First-principles data

triclinic GeTe7S8O32 [P1, no. 1]
functional: HSE06
volume: 15.4 Å³ per atom

triclinic RbSbSe2 [P-1, no. 2]
functional: r²SCAN
electronic permittivity by r2SCAN: 5.81

monoclinic P [C2/m, no. 12], (241) slab
functional: r²SCAN+rVV10
surface energy: 0.15 J/m²

monoclinic AgAlP2Se6 [C2, no. 5]
functional: HSE06
calculated least direct gap: 2.28 eV